corundum (aluminium oxide), Ta_i defect, charge +1, spin 1, about S6 symmetry, nucleus: Al with 6 O at 1.83 to 1.98 Å, 3.69 Å from the atom with the most spin, mean of 6 alike; DD-PBE0 on HSE06 geometries (remark: the isotropic part lacks core polarization); ²⁷Al isotropic hyperfine coupling constant: 6.54 MHz; axial part b of the aluminum-27 hyperfine interaction (A∥ = A_iso + 2b): 0.60 MHz
4H-silicon carbide (space group P63mc), Be_Si-Al_Si pair, 4H polytype, charge 0, spin 1/2, on the hexagonal site of Si and the quasi-cubic site of Si, about Cs symmetry, nucleus: Al with 4 C at 1.95 to 2.08 Å, part of the defect, 4.46 Å from the atom with the most spin; PBEsol on HSE06 geometries (remark: the ground state is unsure; a mean over unlike nuclei or directions; may be spin-contaminated; the isotropic part lacks core polarization); ²⁷Al isotropic hyperfine coupling constant: -0.41 MHz; axial part b of the aluminum-27 hyperfine interaction (A∥ = A_iso + 2b): 0.10 MHz
wurtzite aluminum nitride, Vac_Al-Hf_Al pair, charge -1, spin 1/2, about C1 symmetry, nucleus: Al with 4 N at 1.87 to 1.89 Å, 1.87 Å from the atom with the most spin; r2SCAN on HSE06 geometries (remark: the isotropic part lacks core polarization); ²⁷Al isotropic hyperfine coupling constant: -29.5 MHz; axial part b of the aluminum-27 hyperfine interaction (A∥ = A_iso + 2b): 1.10 MHz